Computed values

harmonic transition-state theory on optB88-vdW//rev-vdW-DF2 gives the reaction SiF2* → SiF* + F* on Mo/Si-terminated tetragonal MoSi2(110) (remark: the same calculation in rev-vdW-DF2 missed its lab check on barriers) a log10 of the forward rate constant in s⁻¹ (200 °C) of 2.5, a log10 of the forward rate constant in s⁻¹ (300 °C) of 4.2, a log10 of the forward rate constant in s⁻¹ (400 °C) of 5.4, a log10 of the backward rate constant in s⁻¹ (300 °C, per site at unit coverages) of 8.2 and a log10 of the reaction probability per collision from the gas (300 °C) of 0.0.
rev-vdW-DF2 with HSE06 band edges predicts that W replacing Zn in magnesium zinc selenide (MgZn$_{3}$Se$_{4}$) (P$\bar{4}$3m) (ordered alloy, chemical potentials referenced to the elemental phases) (remark: not checked against measurements) has a formation energy with Fermi level in mid gap of 4.20 eV and a most stable charge with Fermi level in mid gap of 2 e.
r2SCAN on r2SCAN+rVV10 geometries predicts that a surface Ru atom (bonded to 9 Ru, and to 2 C of the adsorbate; 0.1 Å above the adsorbate-free surface's top heavy atom; one of 2 alike) beside intact adsorbed ZrCp(NMe2)3 on pristine Ru(0001) (surface coverage 0.99 nm⁻²) (remark: partly dissociated, with a bond stretched by over 18%) has a Bader charge of Ru (ground state) of 0.09 e and a Bader charge of Ru (with the core hole, counting its charge) of -0.22 e.
HSE06 on r2SCAN geometries gives a Zn atom (bonded to 4 O; 2.86 Å from the defect) at interstitial H (charge -1; as H on metal; nearest metals In at 1.8 Å, In at 1.9 Å, Zn at 2.9 Å, In at 3.0 Å and In at 3.2 Å) in amorphous In-Zn oxide (In:Zn = 2:1) (remark: such values missed their lab check; a learned potential made the glass; usually not the lowest form at this charge) a quadrupole coupling C_Q of ⁶⁷Zn of -24.0 MHz.
PBEsol with a finer k-mesh on r2SCAN+rVV10 geometries gives a wurtzite Zn$_{0.67}$Mg$_{0.33}$O(0001) capacitor with Ti-terminated TiB$_{2}$(0001) electrodes under short-circuit boundary conditions (8-cation-plane film, minority cations ordered in zigzag chains, AlB$_{2}$-prototype TiB$_{2}$ strained to the film's in-plane lattice, single domain) (remark: the same calculation in HSE06 missed its lab check; the electrode is strained by up to 7.3%; an interface reacted; carriers spilled into the film in r2SCAN+rVV10, so barriers and fields reflect a pinned band edge, not the interface) an electron barrier (interface that the polarization points away from) of -1.30 eV, an electron barrier (interface that the polarization points toward) of 0.10 eV, a hole barrier (interface that the polarization points away from) of 2.88 eV and a hole barrier (interface that the polarization points toward) of 1.49 eV.
r2SCAN+rVV10 gives the etch step (*O)3Si(NH2) + HF(g) → (*O)3SiF + NH3(g) (HF replacing NH2) on α-cristobalite SiO$_{2}$(101) with a surface NH$_{2}$ density of 4.9 nm⁻² (lateral cell size: 1.63 nm²) (remark: the surface is metastable, as it has a lower form) a highest occupied level of the slab (before the step, relative to vacuum) of -5.93 eV, a lowest unoccupied level of the slab (before the step, relative to vacuum) of -0.50 eV, a highest occupied level of the slab (after the step, with any gaseous product gone, relative to vacuum) of -5.96 eV and a lowest unoccupied level of the slab (after the step, with any gaseous product gone, relative to vacuum) of -0.71 eV.
PBEsol on HSE06 geometries predicts that Si on C's site (charge +2; 0.3 Å into the 4H-SiC from the interface; nearest its centre are Si at 0.0 Å, O at 1.6 Å and C at 1.7 Å) in a stack of SiO$_{2}$-covered 4H-SiC(11$\bar{2}$0) (remark: atoms' shifts narrowly missed their lab check; one small model of the interface; includes a wider rearrangement of the stack; atoms move off their sites) has an initial-state Si 2p binding-energy shift caused by the defect (one atom 2.9 Å from the defect's centre, the lower in value of 2 sorts there) of 0.16 eV, an initial-state Si 2p binding-energy shift caused by the defect (one atom 2.9 Å from the defect's centre, the higher in value of 2 sorts there) of 0.33 eV, an initial-state Si 2p binding-energy shift caused by the defect (one atom 3.1 Å from the defect's centre) of 0.80 eV, an initial-state Si 2p binding-energy shift caused by the defect (one atom 3.2 Å from the defect's centre) of 1.50 eV, an initial-state Si 2p binding-energy shift caused by the defect (one atom 3.4 Å from the defect's centre) of 0.51 eV and an initial-state C 1s binding-energy shift caused by the defect (one atom 3.4 Å from the defect's centre) of 0.71 eV.
r²SCAN gives Ag migration by the vacancy mechanism in TiTaN2 (I41/amd) (an ordered alloy, on N's site, paired with a vacancy of N) a Bader charge of Ag (in the lowest state) of -0.81 e, a magnetic moment of Ag (in the lowest state) of 0 μB, a relaxation volume (in the lowest state) of 12.7 Å³, a shortest Ag-Ti distance (in the lowest state) of 2.36 Å, a shortest Ag-Ta distance (in the lowest state) of 2.48 Å and a shortest Ag-N distance (in the lowest state) of 2.86 Å.